First-principles data

When half-Heusler YNiBi is calculated with r2SCAN, the density is 8.83 g/cm³, the energy above competing phases is -3 meV/atom and the cohesive energy is 4.44 eV/atom.
When FeNbI₆ (P1, triclinic) is calculated with r²SCAN+U+rVV10, the density is 5.18 g/cm³ and the energy above competing phases is 24 meV/atom.
We ran r²SCAN+rVV10 on CoO(OH)·H2O (Cm) and found that its density is 3.75 g/cm³ and its cohesive energy is 4.08 eV/atom. Experimentally, Co(OH)3 (phase not stated) has a density of 4.46 g/cm³.
We ran r2SCAN on AlCrO2 (R-3m) and found that its density is 4.44 g/cm³, its energy above competing phases is 142 meV/atom, its cohesive energy is 5.62 eV/atom and its states at Fermi level is 0.04 per eV per atom.
We ran r2SCAN on ScCr₂Al₄ (I4/mmm, tetragonal) (NM calculation) and found that its density is 4.09 g/cm³, its cohesive energy is 3.83 eV/atom and its states at Fermi level is 0.60 per eV per atom.
We ran r2SCAN on CoO2 (I-42d) and found that its density is 2.67 g/cm³ and its cohesive energy is 4.33 eV/atom.
When MgCdV₂O₆ (P2₁/m, monoclinic) is calculated with r2SCAN, the density is 4.49 g/cm³, the energy above competing phases is 25 meV/atom and the cohesive energy is 5.37 eV/atom.
We ran r2SCAN on Sr₂MgMn₂P₂O₂ (I4̄m2, tetragonal) and found that its density is 4.28 g/cm³, its energy above competing phases is 195 meV/atom, its cohesive energy is 4.38 eV/atom and its states at Fermi level is 0.16 per eV per atom.
We ran r2SCAN on infinite-layer SrFeO₂ and found that its density is 5.31 g/cm³, its energy above competing phases is 71 meV/atom and its cohesive energy is 5.28 eV/atom.
We ran r2SCAN on CrTiO₄ (Pmn2₁, orthorhombic) and found that its density is 4.57 g/cm³, its energy above competing phases is 29 meV/atom, its cohesive energy is 5.98 eV/atom and its states at Fermi level is 0.12 per eV per atom.
When cubic Li₃Bi is calculated with r²SCAN+rVV10, the density is 5.13 g/cm³, the energy above competing phases is -66 meV/atom and the cohesive energy is 2.47 eV/atom. As measured, it has a density of 4.98 g/cm³ (cubic).
When MnO₂ (Fd3̄m, cubic) is calculated with BEEF-vdW, the density is 4.29 g/cm³. In the lab, MnO2 (phase not stated) shows a density of 4.9 g/cm³ (specific gravity).
When CaMgO₂ (P2₁/m, monoclinic) (NM calculation) is calculated with r²SCAN+U, the density is 3.47 g/cm³.
When BaIrBiF (P4/nmm) is calculated with r2SCAN, the density is 9.94 g/cm³, the cohesive energy is 4.80 eV/atom and the states at Fermi level is 0.398 per eV per atom.
We ran r2SCAN on LaYOs₄P₄ (Cmmm, orthorhombic) and found that its density is 10.87 g/cm³, its cohesive energy is 6.24 eV/atom and its states at Fermi level is 0.38 per eV per atom.
We ran r2SCAN on NaBaGaH₆ (F4̄3m, cubic) and found that its density is 3.47 g/cm³, its energy above competing phases is 55 meV/atom and its cohesive energy is 2.49 eV/atom.
We ran r²SCAN+rVV10 on K₂RuTaO₆ (Fm3̄m, cubic) and found that its density is 6.26 g/cm³ and its cohesive energy is 5.61 eV/atom.
We ran PBE on YCo(BO₃)₂ (R3̄, rhombohedral) and found that its density is 4.42 g/cm³, its energy above competing phases is 68 meV/atom and its cohesive energy is 6.39 eV/atom.
We ran r²SCAN+rVV10 on Tl₂HgO₂ (C2/m, monoclinic) and found that its density is 10.16 g/cm³ and its cohesive energy is 2.83 eV/atom.
When KMnCl₃ (I4/mcm, tetragonal) is calculated with r²SCAN+U+rVV10, the density is 2.72 g/cm³ and the energy above competing phases is 12 meV/atom. In experiments on KMnCl3 (tetragonal perovskite), the density is 2.67 g/cm³ (flotation in toluene).
We ran r2SCAN on Ag₂NiPdF₆ (R3̄, rhombohedral) and found that its density is 6.33 g/cm³, its energy above competing phases is 4 meV/atom and its cohesive energy is 3.55 eV/atom.
When RbOs₂P₂ (I4/mmm, tetragonal) is calculated with r²SCAN+rVV10, the density is 8.38 g/cm³, the energy above competing phases is -17 meV/atom, the cohesive energy is 5.45 eV/atom and the states at Fermi level is 0.42 per eV per atom.
When Y₄C₂Cl₅ (Immm, orthorhombic) is calculated with r²SCAN+rVV10, the density is 4.02 g/cm³, the energy above competing phases is 65 meV/atom, the cohesive energy is 5.50 eV/atom and the states at Fermi level is 0.16 per eV per atom.
When Zr₃Cu₄Si₆ (I4/mmm, tetragonal) is calculated with r2SCAN, the density is 5.95 g/cm³, the energy above competing phases is -13 meV/atom, the cohesive energy is 5.20 eV/atom and the states at Fermi level is 0.21 per eV per atom.
We ran r2SCAN on Pd₃Pt₃Sn₂Si (P6̄2m, hexagonal) (NM calculation) and found that its density is 13.23 g/cm³, its cohesive energy is 5.10 eV/atom and its states at Fermi level is 0.182 per eV per atom.
When Dy₂SeS₂ (P3̄m1, trigonal) is calculated with r2SCAN, the density is 6.37 g/cm³ and the energy above competing phases is 70 meV/atom.
When LiCu₃VTe₄ (P4̄3m, cubic) is calculated with r2SCAN, the density is 5.63 g/cm³, the energy above competing phases is 81 meV/atom, the cohesive energy is 3.37 eV/atom and the states at Fermi level is 0.28 per eV per atom.
We ran r2SCAN on Fe2Ni3Pt3 (Pmmm) and found that its density is 14.01 g/cm³, its energy above competing phases is 16 meV/atom, its cohesive energy is 5.30 eV/atom and its states at Fermi level is 0.56 per eV per atom.
We ran r²SCAN+rVV10 on Cu2CdGeTe4 (I-42m) and found that its density is 6.06 g/cm³, its energy above competing phases is 11 meV/atom and its cohesive energy is 3.16 eV/atom. As measured, it has a density of 6.05 g/cm³ (tetragonal).
We ran r²SCAN+U on Ag₂FeO₄ (Fddd, orthorhombic) and found that its density is 6.02 g/cm³, its energy above competing phases is 156 meV/atom and its states at Fermi level is 0.21 per eV per atom.
We ran r2SCAN on HgGa₄P₄Se (R3m, rhombohedral) and found that its density is 5.23 g/cm³, its energy above competing phases is 29 meV/atom and its cohesive energy is 3.23 eV/atom.
When CsCoO₂ (Cc, monoclinic) is calculated with r²SCAN+U, the density is 5.15 g/cm³ and the energy above competing phases is 28 meV/atom.